First-principles data

When B6P (R-3m) (at 4.5 GPa) is calculated with WC, the calculated band gap is 2.36 eV. When B6P (R-3m) at ambient pressure is measured, the band gap is 3.3 eV (300 K, indirect).
When Pt4Pd2GeSi2 (Immm, orthorhombic) (uniaxial [010] strain of -1.5%) is calculated with DFT (PBE), the volume is 16.2 Å³ per atom.
When CdHgSTe (P4/mmm, tetragonal) (pressure: 4.5 GPa) is calculated with r2SCAN meta-GGA, the calculated band gap is 0.00 eV.
When delta-TiH2 is calculated with DFT-LDA, the lowest optical phonon at the zone centre (negative if imaginary) is 1191 cm⁻¹.
When Co2VSi (Fm-3m) is calculated with DFT (PBE) (remark: doubtful), the volume is 11.5 Å³ per atom.
We ran DFT (PBE) on a sheet of ScSbSe2Te (remark: doubtful) and found that its electron affinity is 4.76 eV.
When PtIr7Ge7Si (Cm) is calculated with MACE-MPA-0 (machine-learned potential), the bulk modulus is 172 GPa.
When PdCo5GeSi5 (Pmm2) is calculated with DFT (PBEsol), the formation energy is -0.44 eV per atom.